Computed values

| crystal | space group | method | result |
|---|---|---|---|
| Cu(NO3)2 | C2/c | r2SCAN+rVV10 | calculated least direct gap 1.63 eV |
| LuNi3Ga2 | P6/mmm | r²SCAN | density 9.54 g/cm³; energy above competing phases 16 meV/atom; cohesive energy 4.54 eV/atom; states at Fermi level 0.47 per eV per atom |